According to r2SCAN on HSE06 geometries, Cl on O's site next to Mg on Al's site in alpha-Al2O3 in R-3c (charge +1, spin 1/2, about C1 symmetry, nucleus: Al with 6 O at 1.86 to 1.96 Å, 1.96 Å from the atom with the most spin) (remark: this charge is never the stable one; the isotropic part lacks core polarization) has a ²⁷Al isotropic hyperfine coupling constant of -13.4 MHz and a b(²⁷Al) = (A∥ − A_iso)/2 of 0.69 MHz. At the HSE06 on r2SCAN geometries level, Sb-doped rutile GeO2 (P42/mnm) with 6.25% of the Ge sites substituted (2.2×10²¹ cm⁻³) (periodic array of neutral dopants, at the undoped r2SCAN lattice, no spin-orbit coupling) (remark: not checked against measurements) shows a host-core-aligned shift of the valence band maximum (VBM) with doping of -0.106 eV, a valence-band-edge spectral weight after doping of 99 %, a Sb character at the top of the valence band of 0.0 %, a conduction-band shift ΔEc relative to the undoped crystal, aligned at the host cores of -0.366 eV, a spectral weight retained by the conduction band edge of 98 % and a Sb share of the CB edge of 8.5 %. According to HSE06, an Au–Mn defect pair (Au_Si–Mn_i) in diamond cubic silicon (charge 0, spin 2, about Cs symmetry, nucleus: Si with 4 Si at 2.32 to 2.36 Å, 4.83 Å from the atom with the most spin) (remark: sensitive to the k-mesh; the isotropic part lacks core polarization) has a Fermi-contact hyperfine coupling a for silicon-29 of -10.4 MHz and an anisotropic ²⁹Si hyperfine constant b (A∥ = a + 2b) of -1.28 MHz. At the RPBE ΔSCF on r2SCAN+rVV10 geometries level, a C atom (in C2H6N; bonded to 3 H and N; C-N 1.46 Å; one of 3 alike) of the adsorbed product of the step Hf(NMe2)3* → Hf(NMe2)2* + NMe2* (earlier: Hf(NMe2)4 dissociates at its bond to NMe2) on clean TiN(100) (coverage 0.86 per nm²) (remark: its lab check passed, but had no case like this; the program warned about the relaxation's electronic state; the product may have lower forms) shows a C 1s core-level binding energy (CLBE, Fermi-level reference, aligned to one measured peak) of 285.75 eV. At the r2SCAN on r2SCAN+rVV10 geometries level, a C atom (in C10H10Ni; bonded to H and 2 C, and to C of the surface) of reacted NiCp2 (turned into C11H13Ni (with CH3 from the slab, on Si)) on TMS-functionalized α-cristobalite SiO2(101) with 2.4 O-TMS and 2.4 OH per nm² (coverage 0.61 per nm²) (remark: one of several forms of this termination; other products may be lower) shows a ground-state partial charge on C from Bader analysis of 0.07 e, a Bader charge of C with the core hole (hole charge included) of -1.00 e and a core-hole-induced increase in the adsorbate's Bader electron count (overestimates CT) of 0.61. At the r2SCAN+rVV10 level, the reaction P=O + H2 → P(H)-OH of one molecule with one P=O bond in BPSG with an atomic ratio B:P:Si = 3:2:14 (modeled as Si28B6P4O75) (at one 1.46 Å bond picked for a low transition state, with the attacked P bonded to O at 1.46, O at 1.55, O at 1.57 and O at 1.57 Å, and the double bond's O to 1 P) (remark: this method missed its lab check on reaction energies; the glass is a bond-switching model) shows a reaction energy relative to the gas-phase molecule and the pristine glass (negative = exothermic) of 1.03 eV. At the ωB97M-V//ωB97X-D3(BJ) level, the protolytic elimination of HI from Ta(NH2)3I2 + NH3 to form Ta(NH2)4I in the gas phase (remark: this method missed its lab check on transition metals' reaction enthalpies) shows a ΔH_rxn at 298 K of 44.6 kJ mol⁻¹, a free enthalpy of reaction ΔrG at 100 °C and 1 bar of 44.3 kJ mol⁻¹, a free enthalpy of reaction ΔrG at 200 °C and 1 bar of 43.7 kJ mol⁻¹, a free enthalpy of reaction ΔrG at 300 °C and 1 bar of 42.8 kJ mol⁻¹ and a free enthalpy of reaction ΔrG at 400 °C and 1 bar of 41.7 kJ mol⁻¹. At the binary-encounter-Bethe (BEB) theory on G0W0 levels//ωB97X-D3(BJ) level, gaseous IrF2(NH2) (name: amidodifluoroiridium) (remark: not checked against measurements) shows a kiz (Maxwellian, Te = 2 eV) of 4e-16 m³/s, a kiz (Maxwellian, Te = 3 eV) of 2.8e-15 m³/s, a kiz (Maxwellian, Te = 5 eV) of 1.6e-14 m³/s and a kiz (Maxwellian, Te = 10 eV) of 7.8e-14 m³/s.